{"compound": "H2KN(010)", "space_group": "No. 18", "system": "10.5 Å film", "method": "HSE06", "valence band maximum below the vacuum level [eV]": 3.8}
{"compound": "barytocalcite BaC2CaO6(010)", "system": "7.8 Å film", "method": "HSE06", "valence band maximum below the vacuum level [eV]": 6.9}